1. alpha-cristobalite SiO₂ (101) surface carrying 4.9 × 10¹⁴ single silanols/cm², band of the Si-O stretch of OH bonded to Si (mixed with the motion of the slab's own bonds; 2 modes per cell) at the reacting site before the step O-HfCl3* + NH3 → O-HfCl2(NH2)* + HCl (earlier: HfCl4 binds at O-H and loses Cl as HCl), cell area 1.6 nm²: r2SCAN+rVV10 mean length of the stretching bonds 1.615 Å, Cartesian force constant between the bond's two atoms (along the bond) 28.7 eV/Å², share of the named motion in the band 70 %